[r2SCAN+rVV10] Na2ThSnTe4 (P2/m), tin-119 Mössbauer spectra: isomer shift against CaSnO3 or SnO2 (Sn) = 3.74 mm/s, quadrupole splitting (Sn) = -0.25 mm/s, field gradient Vzz (Sn) = 3.06 ×10²¹ V/m², field gradient's asymmetry (Sn) = 0.07
[r2SCAN+rVV10] LaSnBi (Cmcm), tin-119 Mössbauer spectra: isomer shift against CaSnO3 or SnO2 (Sn) = 2.12 mm/s, quadrupole splitting (Sn) = 1.37 mm/s, field gradient Vzz (Sn) = -16.2 ×10²¹ V/m², field gradient's asymmetry (Sn) = 0.38
[r2SCAN] Ba2Pt6ZnSn (C2/m), 119Sn Mössbauer spectrum: isomer shift against CaSnO3 or SnO2 (Sn) = 1.52 mm/s, quadrupole splitting (Sn) = 1.55 mm/s, field gradient Vzz (Sn) = -18.5 ×10²¹ V/m², field gradient's asymmetry (Sn) = 0.28
[r2SCAN+rVV10] Ag2SnTe2 (Pm), tin-119 Mössbauer spectra: isomer shift against CaSnO3 or SnO2 (Sn) = 3.55 mm/s, quadrupole splitting (Sn) = 0.61 mm/s, field gradient Vzz (Sn) = -7.33 ×10²¹ V/m², field gradient's asymmetry (Sn) = 0.25
[r2SCAN] Sr3In2Sn (Cmmm), tin-119 Mössbauer spectra: isomer shift against CaSnO3 or SnO2 (Sn) = 2.15 mm/s, quadrupole splitting (Sn) = -1.11 mm/s, field gradient Vzz (Sn) = 13.3 ×10²¹ V/m², field gradient's asymmetry (Sn) = 0.15
[r2SCAN+rVV10] K2SnSeS (P21/m), tin-119 Mössbauer spectra: isomer shift against CaSnO3 or SnO2 (Sn) = 2.51 mm/s, quadrupole splitting (Sn) = 1.63 mm/s, field gradient Vzz (Sn) = -19.2 ×10²¹ V/m², field gradient's asymmetry (Sn) = 0.39
[r2SCAN+rVV10] ZrSnS4 (C2/m), tin-119 Mössbauer spectra: isomer shift against CaSnO3 or SnO2 (Sn) = 1.08 mm/s, quadrupole splitting (Sn) = -0.42 mm/s, field gradient Vzz (Sn) = 5.06 ×10²¹ V/m², field gradient's asymmetry (Sn) = 0.15
[r2SCAN] K2SnP2O7 (P21/c), tin-119 Mössbauer spectra: isomer shift against CaSnO3 or SnO2 (Sn) = 3.20 mm/s, quadrupole splitting (Sn) = 1.99 mm/s, field gradient Vzz (Sn) = -24.0 ×10²¹ V/m², field gradient's asymmetry (Sn) = 0.02
[r2SCAN] rock-salt SnAs (Fm-3m), 119Sn Mössbauer spectrum: isomer shift against CaSnO3 or SnO2 (Sn) = 2.53 mm/s, quadrupole splitting (Sn) = 0.00 mm/s
[r2SCAN+rVV10] CsBiSnBr6 (P312), tin-119 Mössbauer spectra: isomer shift against CaSnO3 or SnO2 (Sn) = 4.28 mm/s, quadrupole splitting (Sn) = 0.01 mm/s, field gradient Vzz (Sn) = -0.111 ×10²¹ V/m², field gradient's asymmetry (Sn) = 0.00
[r2SCAN] Ba2Au6Sn3 (P-62m), 119Sn Mössbauer spectrum: isomer shift against CaSnO3 or SnO2 (Sn) = 1.89 mm/s, quadrupole splitting (Sn) = 0.48 mm/s, field gradient Vzz (Sn) = -5.39 ×10²¹ V/m², field gradient's asymmetry (Sn) = 0.67
[r2SCAN] Sr2Au3Sn (Pmm2), 119Sn Mössbauer spectrum: isomer shift against CaSnO3 or SnO2 (Sn) = 1.98 mm/s, quadrupole splitting (Sn) = -1.54 mm/s, field gradient Vzz (Sn) = 18.4 ×10²¹ V/m², field gradient's asymmetry (Sn) = 0.30
[r2SCAN] Cu2ZnSnSeS3 (P1), tin-119 Mössbauer spectra: isomer shift against CaSnO3 or SnO2 (Sn) = 1.71 mm/s, quadrupole splitting (Sn) = 0.13 mm/s, field gradient Vzz (Sn) = -1.46 ×10²¹ V/m², field gradient's asymmetry (Sn) = 0.81
[r2SCAN+rVV10] NaSn2SbCl8 (P2/m), tin-119 Mössbauer spectra: isomer shift against CaSnO3 or SnO2 (Sn) = 4.28 mm/s, quadrupole splitting (Sn) = 0.34 mm/s, field gradient Vzz (Sn) = -4.08 ×10²¹ V/m², field gradient's asymmetry (Sn) = 0.33
[r2SCAN] YNi4Sn (F-43m), tin-119 Mössbauer spectra: isomer shift against CaSnO3 or SnO2 (Sn) = 1.69 mm/s, quadrupole splitting (Sn) = 0.00 mm/s
[r2SCAN] Sc8RuSn2 (Immm), 119Sn Mössbauer spectrum: isomer shift against CaSnO3 or SnO2 (Sn) = 1.56 mm/s, quadrupole splitting (Sn) = 0.31 mm/s, field gradient Vzz (Sn) = -3.58 ×10²¹ V/m², field gradient's asymmetry (Sn) = 0.53
[r2SCAN] Au4InSn12 (Im-3), 119Sn Mössbauer spectrum: isomer shift against CaSnO3 or SnO2 (Sn) = 2.32 mm/s, quadrupole splitting (Sn) = -0.17 mm/s, field gradient Vzz (Sn) = 2.02 ×10²¹ V/m², field gradient's asymmetry (Sn) = 0.05
[r2SCAN] NiSnAs (P21/c), tin-119 Mössbauer spectra: isomer shift against CaSnO3 or SnO2 (Sn) = 2.22 mm/s, quadrupole splitting (Sn) = 0.79 mm/s, field gradient Vzz (Sn) = -9.23 ×10²¹ V/m², field gradient's asymmetry (Sn) = 0.46
[r2SCAN+rVV10] K2SnHBr5 (Cmc21), tin-119 Mössbauer spectra: isomer shift against CaSnO3 or SnO2 (Sn) = 4.23 mm/s, quadrupole splitting (Sn) = 0.60 mm/s, field gradient Vzz (Sn) = -7.17 ×10²¹ V/m², field gradient's asymmetry (Sn) = 0.28
[r2SCAN] MgSnSe2 (R-3m), tin-119 Mössbauer spectra: isomer shift against CaSnO3 or SnO2 (Sn) = 3.98 mm/s, quadrupole splitting (Sn) = -0.01 mm/s, field gradient Vzz (Sn) = 0.137 ×10²¹ V/m², field gradient's asymmetry (Sn) = 0.00
[r2SCAN] Ba2SnF8 (C2/m), 119Sn Mössbauer spectrum: isomer shift against CaSnO3 or SnO2 (Sn) = -0.29 mm/s, quadrupole splitting (Sn) = 0.63 mm/s, field gradient Vzz (Sn) = -7.37 ×10²¹ V/m², field gradient's asymmetry (Sn) = 0.44
[r2SCAN] Cu2Au2Sn (P4/mbm), tin-119 Mössbauer spectra: isomer shift against CaSnO3 or SnO2 (Sn) = 2.30 mm/s, quadrupole splitting (Sn) = 0.08 mm/s, field gradient Vzz (Sn) = -1.02 ×10²¹ V/m², field gradient's asymmetry (Sn) = 0.00
[r2SCAN] Ag5Ga4Sn (C2/m), tin-119 Mössbauer spectra: isomer shift against CaSnO3 or SnO2 (Sn) = 2.55 mm/s, quadrupole splitting (Sn) = 0.92 mm/s, field gradient Vzz (Sn) = -10.4 ×10²¹ V/m², field gradient's asymmetry (Sn) = 0.64
[r2SCAN] Zn2Sn (Imm2), tin-119 Mössbauer spectra: isomer shift against CaSnO3 or SnO2 (Sn) = 2.46 mm/s, quadrupole splitting (Sn) = 0.71 mm/s, field gradient Vzz (Sn) = -8.32 ×10²¹ V/m²